Task: estimate the r²SCAN, from the optical spectrum result for Zr9Ru (P4/m).
Answer: ω_p,intra 3.80 eV

Task: estimate the Meep, on r²SCAN with the gap of HSE06 result for TaZr₃LiN₆ (C2, No. 5).
Answer: WGP ER (λ = 248 nm) 55.8 dB

Q: What does r²SCAN give for AuY₂C₂ (I4/mmm, No. 139)?
A: The heat of formation is -0.35 eV atom⁻¹.

Q: What does r²SCAN give for CuMoTi₂ (P4/mmm, No. 123)?
A: The shear modulus G is 39 GPa and the elastic modulus (E) is 107 GPa.